First-principles data

Compound, Symmetry, Theory, Result
YHfRu₂, #225, r2SCAN meta-GGA, Y 4d contribution to N(EF) in states per eV per Y atom 0.26; Hf 5d contribution to N(EF) in states per eV per Hf atom 0.32; Ru 4d contribution to N(EF) in states per eV per Ru atom 0.31
trirutile ZnSb₂O₆, -, r2SCAN meta-GGA, C11 252 GPa; C12 162 GPa; C13 139 GPa; C33 413 GPa; C44 93.8 GPa; C66 187 GPa